Calculated properties

Compound; Space group; Case; Theory; Remark; Result
hcp Ru(0001)/MnP-type NiSi(010) interface; -; listed from the bottom up, matched at 13:3 surface cells, strained by up to 2.8%, each crystal's close-packed rows turned from the last one's by 3°; DFT (r2SCAN); "an idealized interface; a lower structure may exist"; "interlayer spacing (between the lower Ru and the upper NiSi) 2.07 Å; shortest Ru-Si distance (between the lower Ru and the upper NiSi) 2.34 Å; shortest Ru-Ni distance (between the lower Ru and the upper NiSi) 2.44 Å"
amorphous In-Ga-Zn oxide (In:Ga:Zn = 1:2:1); -; "12 O atoms (those within 4 Å of the defect) at an O vacancy (charge 0; the missing O was bonded to 1 In, 2 Ga and 1 Zn; nearest metals In at 1.4 Å, Ga at 1.8 Å, Zn at 2.5 Å, Ga at 2.5 Å and Ga at 3.5 Å)"; DFT (r2SCAN); "not checked against measurements; a learned potential made the glass"; mean initial-state O 1s binding-energy shift (relative to the same atoms without the defect) 0.14 eV
the gas-phase reaction Ti(nPr)4 → Ti(nPr)3 + nPr; -; -; a collision-limit estimate on CCSD(T)//PBE0-D3(BJ); not checked against measurements; "log10 of an upper bound on the high-pressure rate constant in s⁻¹ (200 °C) -9.0; log10 of an upper bound on the high-pressure rate constant in s⁻¹ (300 °C) -4.0; log10 of an upper bound on the high-pressure rate constant in s⁻¹ (400 °C) -0.4"
clean Ru(0001) surface; -; "reaction [C4H9S]* + Hf(NO3)4 → NO3* + [C4H9S]Hf(NO3)3 at a full inhibitor layer of butanethiol (bound by BuSH → C4H9S* + ½ H2; 5.7 per nm²), 1.57 nm² cell"; optB88-vdW//r2SCAN+rVV10; "not checked against measurements; from a constrained structure, not a true saddle; the adsorbed precursor is ionized, so this holds only at about one per cell"; activation barrier (from the adsorbed state) 4.12 eV
Sn replacing Mo at the (112)[1-10] STGB in C11b MoSi2; -; one solute atom per 0.82 nm²; DFT (r2SCAN); not checked against measurements; "Rice-Wang change in the work of separation per solute atom (negative if embrittling) (solute at its most stable site on either fracture surface) -3.45 eV; change in the work of separation per area (solute at its most stable site on either fracture surface) -0.68 J/m²; free-surface segregation energy from a substitutional site in bulk MoSi2 (negative if bound) (solute at its most stable site on either fracture surface) -6.39 eV"
the aqueous cleavage of the Si-H bond of Si(SiH3)(SnH3)(OH)-H (a cluster model of SiGeSn) by OH⁻; -; 3 further explicit waters, etchant at 1 mol/L, associative path; LC-ωPBE-D3(BJ)/SMD//B3LYP-D4; "this method missed its lab check; in ωB97M-V/SMD it lies below a neighboring minimum, so is no barrier from that side"; Gibbs energy of the third transition state relative to the separated reactants (H transfer, 25 °C) 24.3 kJ/mol
gas-phase dissociative electron attachment e⁻ + NHSiMe3 → (CH3)3SiN + H⁻; -; parent molecule: trimethylsilylaminyl radical; PBE0-D3(BJ)//ωB97X-D3(BJ); not checked against measurements; thermochemical threshold energy at 0 K 3.42 eV
RhI2* → RhI* + I* on Al/Rh-terminated RhAl(110); -; -; r2SCAN+rVV10//rev-vdW-DF2; the same calculation in rev-vdW-DF2 missed its lab check; activation barrier from the adsorbed reactant 0.58 eV
the aqueous conversion of [ZrCl3(H2O)4]⁺ (pentagonal bipyramidal, singlet) to [ZrCl3(H2O)5]⁺ (dodecahedral, singlet); -; balanced by liquid water; ωB97M-V/SMD//B3LYP-D4 with no outer waters; not checked against measurements; standard Gibbs energy change at 25 °C 7.3 kJ/mol
TiAl3; #139; Zr atom occupying an Al lattice site (ZrAl), the lowest of the inequivalent sites, rich limits set by the pure elements or spontaneous vacancies, ignoring other compounds; PBEsol on r2SCAN geometries; not checked against measurements; "solution energy (Ti-rich, Zr from bulk Zr) -0.07 eV; solution energy (Al-rich, Zr from bulk Zr) 0.47 eV"
amorphous SiO2 with 4.1 OH per nm²; -; reaction O-H* + SiMe3Cl → O-SiMe3* + HCl (first ligand exchange), 1.45 nm² cell; ωB97M-V//r2SCAN+rVV10; "r2SCAN+rVV10 missed its lab check on barriers; one patch of a glass that a learned potential made; the reference surface relaxed to a lower form"; "activation barrier (from the adsorbed state) 1.30 eV; transition-state energy (relative to the separated reactants) 0.46 eV; reverse barrier (from the adsorbed products) 1.02 eV; overall barrier (largest rise from any state to a later one, desorption included) 1.30 eV"
amorphous gallium zinc oxide (Ga:Zn = 1:1 in atomic ratio) with interstitial hydrogen; -; charge -1, with H bonded to Zn at 1.65 Å, Zn at 1.89 Å, and 2.54 Å from the nearest O; DFT (r2SCAN); "a learned potential made the glass; this method's wavenumbers just missed their lab check"; "highest harmonic wavenumber of H 1452 cm-1; Bader charge of H -0.45 e"
PtAl2; Fm-3m; O trapped at a vacancy of Pt, O next to 3 Al, including the vacancy's formation, O taken from H2O with release of H2, removed Pt referred to the pure element; RPBE on rescaled r2SCAN geometries; not checked against measurements; "solution energy (without zero-point energy) 2.46 eV; solution energy (with zero-point energy from r2SCAN) 2.23 eV"
H-terminated Ge(100)-(2×1) (one H per dimer atom); -; "etch step (*Ge)GeF3 + HF(g) + H2O(g) → *GeH + GeF4(g) + H2O(g) (HF breaking the last Ge-Ge back bond, with H2O as the proton's relay; once the site has reacted with 2 HF), 1.28 nm² cell"; rev-vdW-DF2//r2SCAN+rVV10; r2SCAN+rVV10 missed its lab check on barriers; "activation barrier (from the adsorbed state) 2.14 eV; transition-state energy (relative to the separated reactants) 1.15 eV"
the gas-phase dissociative electron attachment e⁻ + SiH2Et2 → SiH2Et + C2H5⁻; -; -; r2SCAN-D4//ωB97X-D3(BJ); not checked against measurements; thermochemical threshold energy at 0 K 3.73 eV
ligand-exchange pathway from MoOCl4 + SiH2I2 to MoOCl3I + SiH2ClI in the gas phase; -; -; PW6B95-D3(BJ)//ωB97X-D3(BJ); not checked against measurements; activation enthalpy at 298 K (from separated reactants, singlet path) 55.2 kJ/mol